Simulation summary

Task: estimate the TPSS result for a CdHg2S3(11-20) slab (P3m1) (8.3 Å film).
Answer: computed energy gap 1.15 eV

Task: estimate the DFT-HSE06 result for RbLi2H3 (P-3m1) (remark: doubtful: the cells may differ in a second way, such as a distortion that only some of them made, so their differences needn't come from the stated change).
Answer: computed energy gap 3.51 eV

Task: estimate the DFT-PBEsol result for zinc blende SiGe.
Answer: computed energy gap 0.46 eV
Measurements on Si0.5Ge0.5 (alloy, amorphous) find an optical gap of 1.43 eV (film, hydrogenated a-Si,Ge:H, about 50 at.% Ge, magnetron sputtered, Tauc plot).

Task: estimate the PBE0@PBE result for WSO6 (R-3).
Answer: computed energy gap 4.27 eV

Q: What does rVV10 give for a rutile titanium dioxide(110) slab (P4_2/mnm) (9.7 Å film)?
A: The computed energy gap is 1.47 eV.
Experimentally, bulk TiO2 (rutile, P42/mnm) has a band gap of 3.1 eV (nominal reported gap).

Q: What does DFT-PBE give for a TiVO4(100) slab (Pmn2_1) (5.8 Å film)?
A: The computed energy gap is 0.00 eV.

Task: estimate the DFT-PBEsol result for the (100) surface of Au2Cu5 (C2/m) (8.7 Å film).
Answer: computed energy gap 0.00 eV

Q: What does DFT-HSE06 give for InAlPSb (P3m1)?
A: The computed energy gap is 0.85 eV.